Computed values

MACE-MPA-0+D3(BJ) (machine-learned potential) predicts that a neutral Te-on-S antisite (site 1 of 3) in Ga4TeS3 (space group P3m1) (32-atom cell, from the pure elements) has an E_form of 0.96 eV.
r²SCAN+rVV10 gives a neutral N vacancy (site 1 of 3) in Hf6CN5 (space group P2/m) (24-atom cell, from the pure elements) (remark: doubtful: it includes the strain energy of another functional's geometry) an E_form of 4.09 eV.
HSE predicts that a neutral vacant In site (Va_In) (site 5 of 5) in In5GaPSb5 (space group Cm, #8) (36-atom simulation cell, with respect to the elemental phases) (remark: doubtful: it includes the strain energy of another functional's geometry) has an E_form of 2.96 eV.
r²SCAN gives a neutral vacant Ti site (Va_Ti) (13-fold site) in Ti3TaC (space group C2/m, #12) (30-atom simulation cell, with respect to the elemental phases) an E_form of 3.18 eV.
HSE predicts that a neutral Si-on-Pd antisite defect (Si_Pd) in La2PdSi3 (space group Fmmm, #69) (24-atom simulation cell, with respect to the elemental phases) (remark: doubtful: it includes the strain energy of another functional's geometry) has an E_form of 1.62 eV.
PET-OMat-S (machine-learned potential) predicts that a neutral vacant S site (Va_S) (site 2 of 3) in NbW2S3Te3 (space group Cm, #8) (27-atom simulation cell, with respect to the elemental phases) (remark: doubtful: it includes the strain energy of another functional's geometry) has an E_form of 3.21 eV.
HSE06+D3(BJ) predicts that a neutral Nb-on-I antisite defect (Nb_I) in NbVI6 (space group P-31m, #162) (24-atom simulation cell, with respect to the elemental phases) (remark: doubtful: it includes the strain energy of another functional's geometry) has an E_form of 4.89 eV.
SevenNet-0+D3(BJ) (machine-learned potential) gives a neutral vacant Se site (Va_Se) (next to 2 Cd, 1 Hg and 1 Zn) in CdHgZn2Se4 (space group Pm, #6) (32-atom simulation cell, with respect to the elemental phases) an E_form of 1.45 eV.
GGA-PBEsol gives a neutral vanadium-on-Hf antisite defect in Ba3Hf2VO9 (space group P-3m1, #164) (30-atom simulation cell, with respect to the elemental phases) (remark: doubtful) an E_form of 3.30 eV.
HSE predicts that a neutral vacant Ga site (Va_Ga) in CaGaI3 (space group C2/m, #12) (30-atom simulation cell, with respect to the elemental phases) (remark: doubtful: it includes the strain energy of another functional's geometry) has an E_form of 1.23 eV.
SevenNet-0 (machine-learned potential) predicts that a neutral vacant Pt site (Va_Pt) in Sc4PtAu3 (space group Pmmm, #47) (32-atom simulation cell, with respect to the elemental phases) has an E_form of 2.11 eV.
r²SCAN+D3(BJ) predicts that a neutral Se vacancy (site 3 of 4) in Hf3PtS4Se4 (space group Cm) (24-atom cell, from the pure elements) has an E_form of 1.94 eV.
r²SCAN predicts that a neutral Cu-on-Ni antisite defect (Cu_Ni) in NiCu2In (space group P4/mmm, #123) (32-atom simulation cell, with respect to the elemental phases) has an E_form of 0.22 eV.
PBEsol+D3(BJ) predicts that a neutral Sb-on-Al antisite defect (Sb_Al) in Al2BiSbO8 (space group Cmmm, #65) (24-atom simulation cell, with respect to the elemental phases) (remark: doubtful: it includes the strain energy of another functional's geometry) has an E_form of 4.68 eV.
PET-OMat-S (machine-learned potential) gives a neutral Ge-on-I antisite defect (Ge_I) (site 1 of 2) in Sr4GeTeI2 (space group P2/m, #10) (32-atom simulation cell, with respect to the elemental phases) an E_form of 3.13 eV.
DFT-LDA gives a neutral Ru vacancy in Ta2W2Ru (space group I4/mmm) (25-atom cell, from the pure elements) (remark: doubtful: it includes the strain energy of another functional's geometry) an E_form of 2.76 eV.